{"formula": "rhombohedral Ca₂Mg₇(101̄1)", "sg": "R3̄m", "xc": "r²SCAN", "E_vac − EF [eV]": 3.24}
{"formula": "orthorhombic Ca₂Pt₄Zn₃(021)", "sg": "Cmce", "xc": "r²SCAN", "E_vac − EF [eV]": 3.46}
{"formula": "hexagonal InN₃Sc₄(101̄0)", "sg": "P6₃/mmc", "xc": "r²SCAN", "E_vac − EF [eV]": 3.05}
{"formula": "orthorhombic GaS₄Y₆(013)", "sg": "Cmcm", "xc": "GGA-PBEsol", "E_vac − EF [eV]": 3.61}
{"formula": "A15 V3Ir", "sg": "Pm-3n", "case": "(210) surface", "xc": "r2SCAN+rVV10", "E_vac − EF [eV]": 4.46}
{"formula": "tetragonal Ge₃Sr₅(001)", "sg": "I4/mcm", "xc": "r2SCAN+rVV10", "E_vac − EF [eV]": 3.64}
{"formula": "orthorhombic Si₂ThW(210)", "sg": "Pnma", "xc": "r2SCAN+rVV10", "E_vac − EF [eV]": 3.95}
{"formula": "Ni6CuAl", "sg": "P4/mmm", "case": "(111) surface", "xc": "r²SCAN", "E_vac − EF [eV]": 4.59}
{"formula": "hexagonal B₂LaNi₈Sr(101̄1)", "sg": "P6/mmm", "case": "non-spin-polarized", "xc": "DFT-LDA", "E_vac − EF [eV]": 3.64}
{"formula": "tetragonal CaP₂Pd₂(110)", "sg": "I4/mmm", "xc": "r2SCAN+rVV10", "E_vac − EF [eV]": 3.86}
{"formula": "NiAs-type SbTi(202̄3)", "xc": "r²SCAN", "E_vac − EF [eV]": 4.24}
{"formula": "monoclinic Au₄Ba₃Sb₄(601)", "sg": "C2/m", "xc": "r2SCAN+rVV10", "E_vac − EF [eV]": 3.71}
{"formula": "triclinic C₄Zr₅(13̄1)", "sg": "P1̄", "xc": "r²SCAN", "E_vac − EF [eV]": 3.38}
{"formula": "tetragonal FeGa₂Mn(111)", "sg": "I4/mmm", "xc": "r²SCAN", "E_vac − EF [eV]": 4.31}
{"formula": "orthorhombic Au₃CaSn₂(210)", "sg": "Pnma", "xc": "r²SCAN", "E_vac − EF [eV]": 3.55}
{"formula": "Ca7Sb3O2", "sg": "I4/mmm", "case": "(107) surface", "xc": "r²SCAN", "E_vac − EF [eV]": 3.02}